{"formula": "gallium(II) telluride", "case": "atomically thin sheet, -1% in-plane biaxial strain", "xc": "DFT (PBE)", "conduction band minimum below the vacuum level [eV]": 3.71}
{"formula": "yttrium trifluoride", "sg": "Fm-3m", "xc": "DFT (PBEsol)", "calculated energy gap [eV]": 5.81}
{"formula": "TiSSe", "sg": "P-3m1", "xc": "PBE+D3(BJ)", "DOS near EF (about ±0.2 eV) [states/eV per atom]": 0.275}
{"formula": "MgCu2SiSe4", "sg": "Pmn21", "case": "-3% axial strain in the [100] direction", "xc": "r2SCAN meta-GGA", "longest center-to-vertex distance in the Mg coordination polyhedron [Å]": 2.582, "mean lateral strain ε_lat [%]": 0.967}
{"formula": "Hf2TiS6", "sg": "C2/m", "case": "-1% biaxial strain in the (001) plane", "xc": "PBE+D3(BJ)", "ΔE vs. the undeformed cell [meV per atom]": 2.451, "average in-plane stress (tensile positive) [GPa]": -1.803}
{"formula": "nickel(II) selenide", "sg": "F-43m", "xc": "DFT (PBEsol)", "ΔEf [eV per atom]": -0.20, "expt.": "NiSe (phase not stated): formation enthalpy = -74.893 kJ/mol"}
{"formula": "Mo2HfCN2", "sg": "P3m1", "xc": "PET-OMAD-S (machine-learned potential)", "elastic stiffness coefficient c44 [GPa]": 96.28}
{"formula": "TaTiSi4 (tantalum titanium silicide)", "sg": "Amm2", "xc": "DFT (PBEsol)", "V/N [Å3/atom]": 14.3}
{"formula": "In3GaSe4 (indium gallium selenide)", "sg": "Cm", "case": "+1.2% axial strain in the [010] direction", "xc": "PBE+D3(BJ)", "ΔE vs. the undeformed cell [meV per atom]": 0.723, "uniaxial stress (tension positive) [GPa]": 0.681}
{"formula": "YSc2N3 (yttrium scandium nitride)", "sg": "P-3m1", "xc": "DFT (PBEsol)", "remark": "doubtful", "elastic stiffness coefficient c44 [GPa]": 148.8, "Poisson's ratio (Hill)": 0.199, "polycrystalline P-wave velocity [km/s]": 8.830, "transverse wave speed cT in a polycrystalline solid [km/s]": 5.412, "θD^el [K]": 773.2}
{"formula": "NbReS3Te", "sg": "P3m1", "xc": "PBE+D3(BJ)", "DOS near EF (about ±0.2 eV) [states/eV per atom]": 0.622}
{"formula": "SnSi4C5", "sg": "P3m1", "xc": "GFN1-xTB (tight binding)", "mh* (harmonic average over directions) [m_e]": 1.138, "GH [GPa]": 121.4, "polycrystalline Young's modulus (Hill) [GPa]": 302.7, "elastic stiffness coefficient c11 [GPa]": 398.5, "elastic stiffness coefficient c12 [GPa]": 123.9}